We ran DD-PBE0 on HSE06 geometries on a vacancy of Ga in InGaZnO4 (P2/m) (Ga and Zn ordered in rows, charge 0, spin 1/2, about C1 symmetry, nucleus: Ga with 4 O at 1.78 to 1.89 Å, 4.01 Å from the atom with the most spin) (remark: the state is in doubt; the isotropic part lacks core polarization) and found that its Fermi contact term for ⁶⁹Ga is -5.19 MHz and its dipolar hyperfine coupling T(⁶⁹Ga) (A∥ = A_iso + 2T) is 0.45 MHz. We ran PBEsol on HSE06 geometries on an Al–N defect pair (Al(Ga)–N(i)) in wurtzite gallium nitride (charge +1, spin 1, about Cs symmetry, nucleus: Ga with 4 N at 1.90 to 1.98 Å, 2.68 Å from the atom with the most spin) (remark: the isotropic part lacks core polarization) and found that its Fermi contact term for ⁶⁹Ga is 62.1 MHz and its dipolar hyperfine coupling T(⁶⁹Ga) (A∥ = A_iso + 2T) is 12.3 MHz.